First-principles data

Within MACE-MPA-0+D3(BJ) (machine-learned potential), B2 In1 P3 (R3, rhombohedral) (-1% (11-20) biaxial strain) is found to have an E(ε) − E(0) of 1.682 meV atom⁻¹ and a ⟨σ∥⟩ (tension positive) of -1.741 GPa.
As1 Mg1 P1 Si1 (R3m, rhombohedral) (+3% equibiaxial strain in (0001), other strain components zero) was studied in LAK (remark: doubtful), where its E(ε) − E(0) equals 17.07 meV atom⁻¹.
Within MACE-MPA-0 (machine-learned potential), Si2 Sn1 (C2/m, monoclinic) (+1% [001] uniaxial strain) is found to have an E(ε) − E(0) of 0.595 meV atom⁻¹ and an axial stress under uniaxial loading (tensile positive) of 0.768 GPa.
Within PET-OMat-S (machine-learned potential), Zn2GeSiN4 (P21) (+3% biaxial strain in the (100) plane) is found to have an E(ε) − E(0) of 22.05 meV atom⁻¹ and a ⟨σ∥⟩ (tension positive) of 10.06 GPa.
hcp Ag (P6₃/mmc, hexagonal) (-1.5% (0001) biaxial strain) was studied in PBE (remark: doubtful), where its E(ε) − E(0) equals 4.357 meV atom⁻¹.
A sheet of AlCl3 (+1% biaxial strain in its plane) was studied in PBEsol, where its E(ε) − E(0) equals 1.268 meV atom⁻¹ and its average in-plane stress (tensile positive) equals 0.516 N/m.
Co1 Ni1 Si4 (P4/mmm, tetragonal) (-1.6% [100] uniaxial strain) was studied in PET-OMAD-S (machine-learned potential), where its E(ε) − E(0) equals 2.165 meV atom⁻¹ and its axial stress under uniaxial loading (tensile positive) equals -3.395 GPa.
Within PBEsol, a nanosheet of Ge1 Se1 (biaxially strained in plane by +3%) is found to have an E(ε) − E(0) of 13.27 meV atom⁻¹ and an average in-plane stress (tensile positive) of 1.730 N/m.
O3 Sn1 Zn1 (R3c, rhombohedral) (+3% (0001) biaxial strain) was studied in PBE, where its E(ε) − E(0) equals 19.88 meV atom⁻¹ and its ⟨σ∥⟩ (tension positive) equals 9.010 GPa.
Within EAM (force field), Al3 Zr4 (P6/mmm, hexagonal) (+2.4% equibiaxial strain in (0001), other strain components zero) (remark: doubtful: it relaxed to a cell whose proportions differ from the given one's by over 8%) is found to have an E(ε) − E(0) of 15.71 meV atom⁻¹ and a ⟨σ∥⟩ (tension positive) of 4.860 GPa.
Ba1 O6 Pb1 Sr1 Ti1 (Pmm2, orthorhombic) (+2.4% (001) biaxial strain) was studied in r2SCAN, where its E(ε) − E(0) equals 13.33 meV atom⁻¹ and its ⟨σ∥⟩ (tension positive) equals 6.138 GPa.
Within SevenNet-0 (machine-learned potential), C2 Li2 Pt1 (P-3m1, trigonal) (+0.5% [11-20] uniaxial strain) is found to have an E(ε) − E(0) of 0.023 meV atom⁻¹ and an axial stress under uniaxial loading (tensile positive) of 0.098 GPa.
Cd4 Mg1 O5 (Cm, monoclinic) (+2% [010] uniaxial strain) was studied in HSE03 (remark: doubtful: it includes the strain energy of another functional's geometry), where its E(ε) − E(0) equals 0.742 meV atom⁻¹.
Al3 Ga1 O6 (R3, rhombohedral) (+1.6% (0001) biaxial strain) was studied in CHGNet 0.3.0 (machine-learned potential), where its E(ε) − E(0) equals 6.038 meV atom⁻¹ and its ⟨σ∥⟩ (tension positive) equals 6.585 GPa.
Al1 As1 In1 P1 (R3m, rhombohedral) (-1% (0001) biaxial strain) was studied in SevenNet-l3i5 (machine-learned potential), where its E(ε) − E(0) equals 1.954 meV atom⁻¹ and its ⟨σ∥⟩ (tension positive) equals -1.282 GPa.
Ag1 K1 O4 Sc2 (C2/m, monoclinic) (-1.5% [100] uniaxial strain) was studied in PBEsol, where its E(ε) − E(0) equals 0.250 meV atom⁻¹ and its axial stress under uniaxial loading (tensile positive) equals -0.101 GPa.
Mo3 S4 Se4 Sn1 (Pmm2, orthorhombic) (-0.75% (010) biaxial strain) was studied in PBE+D3(BJ) (remark: doubtful), where its E(ε) − E(0) equals 1.248 meV atom⁻¹.
Within PET-OMAD-S (machine-learned potential), AgInCr2O8 (I-4) (+1.6% biaxial strain in the (001) plane, other dimensions held) is found to have an E(ε) − E(0) of 4.513 meV atom⁻¹ and a ⟨σ∥⟩ (tension positive) of 3.761 GPa.
Mo1 O6 W1 (P4cc, tetragonal) (-0.75% (001) biaxial strain) was studied in PET-OMat-S (machine-learned potential), where its E(ε) − E(0) equals 0.716 meV atom⁻¹ and its ⟨σ∥⟩ (tension positive) equals -1.111 GPa.
Al4 Ga1 Sb5 (Imm2, orthorhombic) (-2.25% equibiaxial strain in (010), other strain components zero) was studied in PET-OMAD-S (machine-learned potential), where its E(ε) − E(0) equals 11.70 meV atom⁻¹ and its ⟨σ∥⟩ (tension positive) equals -3.011 GPa.
Within LDA, Ba2 O6 Sn1 Ti1 (P4/mmm, tetragonal) (+1% (001) biaxial strain) is found to have an E(ε) − E(0) of 2.835 meV atom⁻¹ and a ⟨σ∥⟩ (tension positive) of 3.424 GPa.
Ga2 Ge1 In2 Te5 (R3m, rhombohedral) (-0.5% (0001) biaxial strain) was studied in PET-OMat-S (machine-learned potential), where its E(ε) − E(0) equals 0.357 meV atom⁻¹ and its ⟨σ∥⟩ (tension positive) equals -0.388 GPa.
In2Al4NP5 (Cm) (+0.75% uniaxial strain along [100]) was studied in PBEsol, where its E(ε) − E(0) equals 0.421 meV atom⁻¹ and its axial stress under uniaxial loading (tensile positive) equals 0.908 GPa.
Within MACE-MPA-0 (machine-learned potential), Ca1 Cu2 O4 (I4₁/a, tetragonal) (-1.5% (001) biaxial strain) is found to have an E(ε) − E(0) of 3.121 meV atom⁻¹ and a ⟨σ∥⟩ (tension positive) of -3.007 GPa.